Computed values

r2SCAN gives a Mn(i) center in C-type O3Y2 a shortest Mn–O separation, defect charge +4 of 1.94 Å, a shortest Mn–O separation, defect charge +3 of 1.94 Å, a shortest Mn–O separation, defect charge +2 of 1.94 Å, a shortest Mn–O separation, defect charge +1 of 1.90 Å, a shortest Mn–O separation, defect charge 0 of 1.84 Å and a shortest Mn–O separation, defect charge -1 of 1.83 Å.